Within r2SCAN, tetragonal Nb2Au intermetallic (P4/nmm) is found to have an elastic constant C11 of 252 GPa, an elastic constant C12 of 163 GPa, an elastic constant C13 of 145 GPa, an elastic constant C33 of 274 GPa, an elastic constant C44 of 21.8 GPa and an elastic constant C66 of 64.0 GPa.